At the HSE06 level, near-interfacial V_O in model 2 of an amorphous SiO₂/InGaZnO₄ bilayer, both layers amorphous (5.5 Å into the amorphous InGaZnO4 from interface 2, at a site bonded to 3 Ga + 1 In) (remark: one site in one model; one charge is only metastable; not converged with the cell's size; a lower structure may be missing; this method missed its lab check; includes rebonding) shows an optical (vertical) transition level ε_opt(+1→+2) with respect to the valence band maximum of amorphous InGaZnO₄ of 1.77 eV, an E_relax after vertical transition (+1 → +2) of 1.97 eV and a 1D configuration coordinate offset ΔQ, charge states +2/+1 of 17.1 amu^½ Å. According to HSE06, interstitial H near the interface of amorphous HfO2 on amorphous InGaZnO4 (1.9 Å into the amorphous InGaZnO4 from interface 1, bonded to 1 O at charge +1, bonded to 1 O at charge -1) (remark: one site in one model; one charge is only metastable; the glass itself may hold the carrier; the H stays a proton, with its electrons on the stack's own atoms; a charge may be bound only by the small cell; this method missed its lab check; includes rebonding) has an optical (vertical) transition level ε_opt(-1→0) with respect to the valence band maximum of amorphous InGaZnO₄ of 1.76 eV, an E_relax after vertical transition (-1 → 0) of 1.27 eV and a 1D configuration coordinate offset ΔQ, charge states 0/-1 of 7.9 amu^½ Å. At the HSE06 level, O vacancy near the amorphous Al₂O₃/amorphous InGaZnO₄ interface (6.6 Å into the amorphous InGaZnO4 from interface 2, at a site bonded to 2 Ga + 1 In + 1 Zn) (remark: one site in one model; one charge is only metastable; the glass itself may hold the carrier; includes a wider rearrangement of the stack; not converged with the cell's size; a lower structure may be missing; this method missed its lab check; includes rebonding) shows an optical (vertical) transition level ε_opt(+1→+2) with respect to the valence band maximum of amorphous InGaZnO₄ of 1.32 eV, an E_relax after vertical transition (+1 → +2) of 1.44 eV and a 1D configuration coordinate offset ΔQ, charge states +2/+1 of 24.1 amu^½ Å.